CdSnTe2 in P4/mmm, #123; LAK (remark: doubtful); energy relative to the composition-weighted average of SnTe and CdTe in their Fm-3m forms: -3.714 meV per atom